Simulation summary

[DFT (PBEsol)] HfCoGa2 [Cmcm]: average DOS within approximately ±0.2 eV of the Fermi level = 0.448 states/eV per atom
[vdW-DF] Ca2PdAu3In2 [P3m1], -1% biaxial strain in the (0001) plane: average DOS within approximately ±0.2 eV of the Fermi level = 0.471 states/eV per atom
[r2SCAN+D4] Al4InN2P3 [I-4m2, no. 119]: average DOS within approximately ±0.2 eV of the Fermi level = 0.063 states/eV per atom
[HSEsol+SOC] NbCr3Al2C2 [P3m1]: average DOS within approximately ±0.2 eV of the Fermi level = 0.311 states/eV per atom
[HISS] Mn2Pt3Au3 [Pmmm]: average DOS within approximately ±0.2 eV of the Fermi level = 0.209 states/eV per atom, spin polarization ratio near the Fermi energy = 32.74 %, largest single-site spin moment (m_max) = 4.565 Bohr magnetons
[DFT-LDA] manganese(III) sulfide [R-3c, no. 167], 1.5 GPa: average DOS within approximately ±0.2 eV of the Fermi level = 0.654 states/eV per atom, largest single-site spin moment (m_max) = 1.935 Bohr magnetons
[DFT (PBEsol)] UV2 [Fd-3m], +4.5% uniaxial strain along [001]: average DOS within approximately ±0.2 eV of the Fermi level = 1.988 states/eV per atom, energy relative to the unstrained structure = 15.06 meV atom⁻¹, uniaxial tensile stress (negative in compression) = 6.782 GPa
[revTPSS] gold copper phosphide (AuCu5P) [P4/mmm, no. 123]: average DOS within approximately ±0.2 eV of the Fermi level = 0.371 states/eV per atom
[OFR2] AgMnS2 [R3m]: average DOS within approximately ±0.2 eV of the Fermi level = 0.405 states/eV per atom, mean Fermi speed = 2.949 10⁵ m/s, spin polarization ratio near the Fermi energy = -49.86 %, largest single-site spin moment (m_max) = 2.080 Bohr magnetons
[r2SCAN meta-GGA] Hf5C4O [Immm, no. 71]: average DOS within approximately ±0.2 eV of the Fermi level = 0.168 states/eV per atom, polycrystalline shear modulus in the Voigt-Reuss-Hill approximation = 182.9 GPa, polycrystalline Young's modulus (Hill) = 437.1 GPa, VRH Poisson's ratio = 0.195, longitudinal acoustic velocity (polycrystalline average) = 6.134 km/s, vt (polycrystal) = 3.776 km/s
[DFT (PBEsol)] Co-Ni-Al compound CoNiAl2 [P4/mmm, no. 123]: average DOS within approximately ±0.2 eV of the Fermi level = 0.557 states/eV per atom, mean Fermi speed = 3.851 10⁵ m/s
[WC] scandium palladium germanide (Sc5PdGe4) [P4/mmm, no. 123]: average DOS within approximately ±0.2 eV of the Fermi level = 0.787 states/eV per atom
[r2SCAN meta-GGA] Sn2Pb5Si [Pmm2]: average DOS within approximately ±0.2 eV of the Fermi level = 0.206 states/eV per atom
[r2SCAN+SOC] vanadium tin oxide (VSnO2) [R-3m, no. 166]: average DOS within approximately ±0.2 eV of the Fermi level = 0.413 states/eV per atom, largest single-site spin moment (m_max) = 1.798 Bohr magnetons, magnitude of the largest atomic orbital magnetic moment = 0.033 Bohr magnetons
[HSE06 hybrid DFT] Au5In [R32]: average DOS within approximately ±0.2 eV of the Fermi level = 0.270 states/eV per atom
[PBEsol+SOC] Hf-Fe-Pd compound HfFePd6 [P4/mmm, no. 123], biaxial ε∥ = -1.6%, (001) plane: average DOS within approximately ±0.2 eV of the Fermi level = 0.515 states/eV per atom, largest single-site spin moment (m_max) = 3.326 Bohr magnetons, magnitude of the largest atomic orbital magnetic moment = 0.082 Bohr magnetons